Computed values

SCAN run on hafnium tantalum fluoride HfTaF6 in Fm-3m, No. 225 (remark: doubtful: it includes the strain energy of another functional's geometry) finished: E_f = -3.0 eV per atom
DFT (r2SCAN) run on Ni-Ga-Al compound Ni2GaAl in P4/mmm, No. 123 finished: E_f = -0.5 eV per atom
PBEsol+D3 run on Ga5AlN5As in P3m1 finished: E_f = -0.4 eV per atom
DFT-LDA run on Na2Fe2OSe2 in I4/mmm, No. 139 (remark: doubtful: it includes the strain energy of another functional's geometry) finished: E_f = -0.8 eV per atom